Calculations on orthorhombic PtSi (space group #62) (MnP-type structure, axes b < a < c, in tension along [010], other stresses relaxed) with r²SCAN (remark: in r2SCAN the structure is unstable, or nearly so, even before it's strained) yield a shortest Pt–Si bond length at peak stress among bonds present in the unstrained crystal of 2.4 Å, a largest separation of initially neighbouring platinum and silicon atoms at the highest stress reached of 2.90 Å, a shortest interatomic distance d(Si–Si) at the highest stress for pairs that were neighbours before straining of 2.97 Å, a maximum Si-Si distance at maximum stress among pairs that are neighbors at zero strain of 2.97 Å, a shortest interatomic distance d(Pt–Pt) at the highest stress for pairs that were neighbours before straining of 2.82 Å and a maximum Pt-Pt distance at maximum stress among pairs that are neighbors at zero strain of 2.98 Å.